[r²SCAN+U] MgFeO3 (R-3): modulus of rigidity (G) = 86.2 GPa, elastic modulus = 220 GPa, Poisson ratio (ν) = 0.28, crystal density = 4.26 g/cm3, B = 164 GPa, elastic anisotropy index Aᵁ = 0.14
[r²SCAN] Ba2Ru2As2N (C2/m): modulus of rigidity (G) = 38.4 GPa, elastic modulus = 98.2 GPa, Poisson ratio (ν) = 0.28, crystal density = 6.95 g/cm3, B = 72.3 GPa, elastic anisotropy index Aᵁ = 0.73
[r²SCAN] Sr2Ni3CuAs4 (No. 115): modulus of rigidity (G) = 48.6 GPa, elastic modulus = 125 GPa, Poisson ratio (ν) = 0.28, crystal density = 6.79 g/cm3, B = 95.9 GPa, elastic anisotropy index Aᵁ = 0.24
[r²SCAN] VMnIr6 (No. 123): modulus of rigidity (G) = 200 GPa, elastic modulus = 495 GPa, Poisson ratio (ν) = 0.24, crystal density = 18.8 g/cm3, B = 315 GPa, elastic anisotropy index Aᵁ = 0.40
[r²SCAN] La3Pt4Sn4 (Immm): modulus of rigidity (G) = 38.9 GPa, elastic modulus = 104 GPa, Poisson ratio (ν) = 0.34, crystal density = 10.9 g/cm3, B = 105 GPa, elastic anisotropy index Aᵁ = 0.38
[r²SCAN+rVV10] C18H18Cl2N2O2 (P-1): modulus of rigidity (G) = 4.1 GPa, elastic modulus = 11.1 GPa, Poisson ratio (ν) = 0.35, crystal density = 1.51 g/cm3, B = 12.3 GPa, elastic anisotropy index Aᵁ = 5.1
[r²SCAN] La3Mg2Au3Al (No. 38): modulus of rigidity (G) = 23.7 GPa, elastic modulus = 63.5 GPa, Poisson ratio (ν) = 0.34, crystal density = 8.09 g/cm3, B = 65.9 GPa, elastic anisotropy index Aᵁ = 0.78
[r²SCAN] Cd4BeS5 (No. 82): modulus of rigidity (G) = 23.1 GPa, elastic modulus = 62.2 GPa, Poisson ratio (ν) = 0.34, crystal density = 4.54 g/cm3, B = 66.3 GPa, elastic anisotropy index Aᵁ = 0.90